{"compound": "sapphire (aluminum(III) oxide)", "system": "(Ge_Al–Zr_Al) defect complex, most favourable atomic arrangement for each defect charge", "method": "r²SCAN", "remark": "not checked against measurements", "transition level above valence band (-1/-2) [eV]": 6.15, "pressure coefficient of the transition level's height above the valence band (-1/-2) [meV/GPa]": 30, "pressure coefficient of the transition level's depth below the conduction band (-1/-2) [meV/GPa]": 19}
{"compound": "hafnium(III) nitride", "space_group": "Fm-3m", "system": "Ga_N", "method": "RPBE on r2SCAN geometries", "remark": "not checked against measurements", "solution energy (against bulk Ga and N2) [eV]": 6.09}
{"compound": "aqueous oxidation of the SiH2-Si back bond at an edge site of an H-capped Si10 cluster modelling silicon (100), by H2O2 with F⁻", "system": "1 mol dm⁻³ preassociated etchant, 3 further water molecules treated explicitly, oxidation in more than one elementary step", "method": "r2SCAN-D4/SMD//B3LYP-D4", "remark": "this method missed its lab check", "Gibbs energy of the reactant complex relative to the separated reactants (25 °C) [kJ/mol]": 23.2, "Gibbs energy of the first transition state relative to the separated reactants (Si-O forms and 2 H transfers, 25 °C) [kJ/mol]": 61.9, "Gibbs energy of the intermediate relative to the separated reactants (adduct, 25 °C) [kJ/mol]": 63.1, "Gibbs energy of the second transition state relative to the separated reactants (Si-O forms, Si-Si breaks, O-O breaks and H transfer, 25 °C) [kJ/mol]": 63.1, "Gibbs energy of the product complex relative to the separated reactants (25 °C) [kJ/mol]": -440.7}
{"compound": "monoclinic hafnium(IV) oxide", "space_group": "P2_1/c", "system": "(Si_Hf–Cu_i) defect complex, charge state +1", "method": "r²SCAN", "remark": "such values missed their lab check, which had only other elements", "initial-state Hf 4f binding-energy shift from the perfect crystal (one atom 3.2 Å from the defect's centre) [eV]": 0.20, "initial-state Hf 4f binding-energy shift from the perfect crystal (one atom 3.4 Å from the defect's centre, the lower in value of 2 sorts there) [eV]": 0.13, "initial-state Hf 4f binding-energy shift from the perfect crystal (one atom 3.4 Å from the defect's centre, the higher in value of 2 sorts there) [eV]": 0.55, "initial-state Hf 4f binding-energy shift from the perfect crystal (one atom 3.6 Å from the defect's centre) [eV]": 0.13, "initial-state Hf 4f binding-energy shift from the perfect crystal (one atom 3.9 Å from the defect's centre) [eV]": 0.24}
{"compound": "Sn(NMe2)4 adsorbed on GaN(0001), with NH2 on three in four of the top Ga atoms and NH3 on the rest", "system": "molecular adsorption, coverage 0.95 nm⁻²", "method": "HSE06-D3//r2SCAN+rVV10", "remark": "not checked against measurements; the slab has an unscreened polarization field", "adsorption energy (negative if bound) [eV]": -0.73}
{"compound": "ferroelectric t-PbZr0.5Ti0.5O3(001) (space group P4mm) between O-terminated RuO2(101) electrodes in short circuit", "system": "11 cation planes thick, ending in (Zr,Ti)O2, ordered alloy, rutile RuO2 strained to fit the film, abrupt single-domain model", "method": "RPBE on r2SCAN+rVV10 geometries", "remark": "not checked against measurements; the electrode is strained by up to 5.5%; an electrode reconstructed; sensitive to spin", "out-of-plane electric field in the film (negative if it opposes the polarization) [MV/cm]": -5.2}
{"compound": "a rearranged form of hydroxylated tetragonal SrTiO3(001), SrO-ended, with OH that bridge two Sr and lattice OH, after replacing 0.8 OH per nm² by F", "system": "1.21 nm² cell", "method": "RPBE//r2SCAN+rVV10", "shift of the vacuum level from the unmodified surface (against the potential deep in the slab) [eV]": 0.26}
{"compound": "amorphous In-Ga-Zn-O (In:Ga:Zn = 2:1:1)", "system": "Ga atom (with a share of the trapped electrons; neighbours O at 1.85, 1.85 and 2.00 Å; nearest metal Ga at 2.43 Å; 1.7 Å from the defect) at an O vacancy (charge 0; the missing O was bonded to 1 In and 2 Ga; nearest metals Ga at 1.1 Å, Ga at 1.7 Å, In at 2.6 Å, In at 3.0 Å and Zn at 3.3 Å)", "method": "r2SCAN ΔSCF", "remark": "not checked against measurements; a learned potential made the glass", "core-level Ga 2p binding-energy shift (relative to its element's mean in the defect-free film) [eV]": -0.54}
{"compound": "zirconium", "space_group": "P6_3/mmc", "system": "Fe interstitial migration", "method": "PBEsol on r2SCAN geometries", "remark": "not checked against measurements", "solution energy at the highest saddle (against bulk Fe) [eV]": 1.16}
{"compound": "polar tetragonal (P4mm) PbZr0.5Ti0.5O3(001) slab between the (001) faces of two short-circuited rhodium electrodes", "system": "16 cation planes thick, ending in (Zr,Ti)O2 below and PbO above, ordered alloy, fcc Rh strained to fit the film, single domain, polarized toward the top interface", "method": "PBEsol with a finer k-mesh on r2SCAN+rVV10 geometries", "remark": "the same calculation in HSE06 missed its lab check; the electrode is strained by up to 6.0%", "electron barrier (interface that the polarization points away from) [eV]": 1.25, "electron barrier (interface that the polarization points toward) [eV]": 1.05, "hole barrier (interface that the polarization points away from) [eV]": 1.14, "hole barrier (interface that the polarization points toward) [eV]": 1.35}
{"compound": "interstitially incorporated V in amorphous W39Si23N38", "system": "geometry-optimized from the largest cavities, site average", "method": "r²SCAN", "remark": "not checked against measurements; a learned potential made the glass; the glass settled further at some sites", "solution energy (against bulk V) [eV]": -0.79}
{"compound": "single Re atom on freestanding monolayer 1H-MoTe2 with an O_Te substitutional defect in the upper face", "method": "rev-vdW-DF2 on r2SCAN+rVV10 geometries", "remark": "the same calculation in r2SCAN+rVV10 missed its lab check", "binding energy (at its deepest site, against the free atom, positive if bound) [eV]": 5.03, "energy relative to the free atom (at the transition state for passing through) [eV]": -3.89, "energy relative to an adatom on the pristine sheet (at its deepest site) [eV]": -3.50, "energy relative to an adatom on the pristine sheet (at the transition state for passing through) [eV]": -2.36}